Compound  Space group  System  Theory  Remark  Result
amorphous Y2O3  -  reaction Y-O + HBr → Y-Br + H-O of one molecule with one Y-O bond, at one 2.28 Å bond picked for a low transition state and for a low product, with the attacked Y bonded to 5 O, and the leaving O to 4 Y at angles of 92°, 92° and 132° to the bond, before the molecule comes  r2SCAN+rVV10  a learned potential made the glass  Bader charge of the attacked Y 2.15 e; Bader charge of the leaving O -1.46 e
amorphous In-Zn oxide (In:Zn = 1:2)  -  Zn atom (bonded to 4 O; 3.25 Å from the defect) at an O vacancy (charge 0; the missing O was bonded to 2 In and 1 Zn; nearest metals In at 1.6 Å, Zn at 1.6 Å, In at 2.1 Å, Zn at 2.9 Å and Zn at 3.2 Å)  HSE06 on r2SCAN geometries  such values missed their lab check; a learned potential made the glass  quadrupole coupling C_Q of ⁶⁷Zn -21.8 MHz
rearranged form of fluorinated α-Al2O3(1-102), with terminal F and bridging F, after replacing 2.5 O per nm² by 2 F each  -  1.22 nm² cell  r2SCAN+rVV10  a rebuilt layer, which a real surface needn't reach  shift of the vacuum level from the unmodified surface (against the potential deep in the slab) 0.86 eV
zinc-blende gallium antimonide  -  Si_Sb–V_Sb pair, charge +2, Cs symmetry, local vibrational mode: the 2nd highest of 3  RPBE at r2SCAN's lattice  -  harmonic wavenumber (64-site cell, one k-point) 365 cm-1
bixbyite In2O3  Ia-3  Se on O's site, net spin 0 μB at charge +2 and 1 μB at charge +1  DD-r2SCAN  one charge is never the lowest (negative U); the host also self-traps holes; such values missed their lab check  vertical emission energy if radiative (hole capture at charge +1) 0.44 eV
La-V co-doped m-HfO2 (P21/c), 9.38 cat% La and 9.38 cat% V  -  stress-free, one quasi-random Hf26La3V3O64 cell  PBEsol  not checked against measurements  mean optical permittivity 5.35
the reaction N2O* → NO* + N* on Ru(0001) precovered with 1.3 dmbd per nm²  -  1.59 nm² cell, dmbd: 2,3-dimethylbutadiene  rev-vdW-DF2  this method missed its lab check on clean surfaces' barriers  activation barrier from the adsorbed reactant 0.01 eV; reverse activation barrier from the separately adsorbed products 2.23 eV; energy of the transition state relative to the gas-phase reactant -1.36 eV
iron adatom on free-standing monolayer hexagonal BN  -  -  HSE06  such values missed their lab check  transition level above valence band (+1/0) 1.40 eV; transition level relative to the vacuum level (+1/0) -5.17 eV; transition level above valence band (0/-1) 5.31 eV; transition level relative to the vacuum level (0/-1) -1.26 eV
the reaction CH3C(CH2)(CH3)NH2* → CH3C(CH)(CH3)NH2* + H* on Co(0001)  -  -  r2SCAN+rVV10//rev-vdW-DF2  not checked against measurements  reaction energy (each species adsorbed separately) -0.14 eV
2H-aluminum nitride  -  Be_Al–S_N pair, charge +1, spin 1/2, about Cs symmetry, nucleus: Be with 2 N at 1.63 Å and 1 S at 2.04 Å, part of the defect, 2.5 Å from the atom with the most spin  HSE06  -  isotropic ⁹Be hyperfine coupling a 1.74 MHz; axial ⁹Be hyperfine coupling b (A∥ = a + 2b) -0.67 MHz; quadrupole coupling eQVzz/h of ⁹Be -2.16 MHz; field-gradient asymmetry η 0.75; net spin on the atom (in its Voronoi cell) 0.011 electrons; net s spin on the atom (in its PAW sphere) -0.001 electrons
protolysis of Ir(acac)(CO)2 by PH3 in the gas phase, giving Ir(PH2)(CO)2 and Hacac  -  Hacac: acetylacetone (enol), acac: acetylacetonate  ωB97X-D3(BJ)  -  reaction entropy at 298 K and 1 bar 47.9 J/(mol K); zero-point contribution to the reaction enthalpy 5.8 kJ/mol
gaseous SiF2(OtBu)  -  name: (tert-butoxo)difluorosilicon  G0W0@ωB97X-D3(BJ)//ωB97X-D3(BJ)  not checked against measurements  binding energy of occupied level 1 (counted from the highest, with levels of like energy grouped) 9.3 eV; binding energy of occupied level 2 (counted from the highest, with levels of like energy grouped) 11.4 eV; binding energy of occupied level 3 (counted from the highest, with levels of like energy grouped) 11.9 eV; binding energy of occupied level 4 (counted from the highest, with levels of like energy grouped) 13.2 eV; binding energy of occupied level 5 (counted from the highest, with levels of like energy grouped) 13.3 eV; binding energy of occupied level 6 (counted from the highest, with levels of like energy grouped) 13.6 eV
monoclinic (P21/c) Hf0.25Zr0.75O2 with Si on 6.25% of the cation sites  -  stress-free, one quasi-random Zr23Hf7Si2O64 cell  r2SCAN+rVV10  -  mean Bader charge of Si 3.29 e; mean Bader charge of Zr 2.68 e; mean Bader charge of Hf 2.73 e; mean Bader charge of O -1.37 e
tetragonal PTO  P4mm, No. 99  Ir_Pb defect  HSE06  a charge may not be stable  highest stable charge 3 e
a shorted capacitor of polar (Pca21) Hf0.5Zr0.5O2 (001) between W(110) electrodes  -  8 cation planes thick, ordered alloy, bcc W strained to fit the film, abrupt single-domain model, polarization counted from cubic fluorite, with Mo in place of the metal of the electrode's first plane at its top interface  RPBE on r2SCAN+rVV10 geometries  not checked against measurements  difference between the polarities in the two interfaces' mean electron barrier (polarized up minus down) -0.25 eV; energy difference between the polarities (polarized up minus down) 0.22 J/m²
monolayer GaInSeTe2 in the α-In2Se3 structure (bottom to top: Te-Ga-Se-In-Te)  -  the polar form is the one with its fourfold metal below, in the reversed form with its fourfold metal above, on the polar form's lattice  HSE06 on r2SCAN+rVV10 geometries  not checked against measurements; the reversed form is unstable  energy relative to the polar form 500.10 meV per 5-atom cell; electrostatic potential step (vacuum above minus below) 0.871 V
gas-phase reaction Hf(CH3)2Cp2 + SiH3OSiOSiH3 → Hf(Si(CH3)(OSiH3)2)(CH3)Cp2  -  second reactant: a molecular model of a twofold Si, which is a silylene; surface modeled: silica  PBE0-D3(BJ)//ωB97X-D3(BJ)  not checked against measurements  reaction enthalpy at 298 K -185.8 kJ/mol
reaction Rh(acac)(CO)2* → Rh(acac)(CO)* + CO* on Rh(111) precovered with 7.6 CO per nm²  -  1.57 nm² cell, acac: acetylacetonate  harmonic transition-state theory on rev-vdW-DF2  this method missed its lab check on clean surfaces' barriers; may be too fast, as any rise to the separated fragments isn't counted  log10 of the forward rate constant in s⁻¹ (200 °C) 10.4; log10 of the forward rate constant in s⁻¹ (300 °C) 10.9; log10 of the forward rate constant in s⁻¹ (400 °C) 11.3; log10 of the reaction probability per collision from the gas (300 °C, if the layer doesn't block it) 0.0
monoclinic hafnia  -  Sn_Hf–Y_Hf pair, in its lowest form at each charge  r2SCAN  not checked against measurements  relaxation volume (charge -1, Fermi level at the valence band top) 8.8 Å³; relaxation volume (charge -1, Fermi level at the conduction band bottom) 8.0 Å³; slope of the formation energy with tensile biaxial strain in the (001) plane (charge -1, Fermi level at the valence band top) -126 meV/%; slope of the formation energy with tensile strain under uniaxial stress along [100] (charge -1, Fermi level at the valence band top) -87 meV/%
the reaction Ni(tmeda)Cl2* → Ni(tmeda)Cl* + Cl* on Ni/Si-terminated NiSi(010) (axes b < a < c)  -  tmeda: tetramethylethylenediamine  rev-vdW-DF2  this method puts whole depositions too far uphill  reaction energy (each species adsorbed separately) -0.71 eV
HfSi2  Cmcm  free-standing 0.58 nm diameter [001] nanowire, 6 atoms per repeat, as Hf2Si4, 300 K, current along the wire  RPBE on rescaled r2SCAN geometries  not checked against measurements; a lower magnetic state may have been missed  ballistic conductance (Fermi level shifted by -0.2 eV) 3.22 G₀; ballistic conductance (Fermi level shifted by -0.1 eV) 4.92 G₀; ballistic conductance (Fermi level shifted by +0.1 eV) 5.00 G₀; ballistic conductance (Fermi level shifted by +0.2 eV) 4.94 G₀
reaction Ti(CH3)Cp2* → TiCp2* + CH3* on Si/Ti-terminated Ti5Si3(0001)  -  -  RPBE//rev-vdW-DF2  the program warned about an electronic state; an adsorbate's ring lies on the surface, and has nearly left its metal  activation barrier from the adsorbed reactant 0.56 eV
cubic trinickel silicide (Ni3Si)  Pm-3m, No. 221  (100) cleavage, L12 structure, cut between atomic planes 1.73 Å apart, with Ni and Si outermost on one side and Ni on the other  r2SCAN  r2SCAN probably overstates the clean faces' magnetism  largest atomic magnetic moment (at a rigid opening of 0.6 Å) 0.16 μB; largest atomic magnetic moment (at a rigid opening of 0.8 Å) 0.20 μB; largest atomic magnetic moment (at a rigid opening of 1.05 Å) 0.25 μB; largest atomic magnetic moment (at a rigid opening of 1.4 Å) 0.40 μB; largest atomic magnetic moment (at a rigid opening of 1.9 Å) 0.49 μB; largest atomic magnetic moment (at a rigid opening of 2.6 Å) 0.49 μB
SiO2(101) (α-cristobalite, 4.9 single silanols/nm²)  -  reaction O-H* + GeCl4 + H2O → O-GeCl3* + HCl + H2O (first ligand exchange), 1.63 nm² cell  r2SCAN+rVV10  -  length of the new Ge-O bond in the product 1.74 Å